DFT results

LDA predicts that antipolar ZrO₂ (orthorhombic, Pbca, No. 61) with cation-site occupancies of 12.5% Gd and 6.25% Ge and a compensating O-site vacancy fraction of 3.12% (stress-free, one quasi-random Zr26Gd4Ge2O62 cell) (remark: not checked against measurements) has a shortest lattice parameter of the pseudocubic cell of 5.054 Å, a bpc (apc ≤ bpc ≤ cpc) of 5.085 Å and a long-axis lattice parameter of the pseudocubic cell of 5.177 Å.
PBEsol on r2SCAN geometries gives migration of the Ti interstitial in cobalt disilicide [Fm-3m] (remark: not checked against measurements) an activation energy for migration in three dimensions of 3.11 eV and an E_sol of Ti at the highest saddle point (μ_Ti = E_bulk) of 1.92 eV.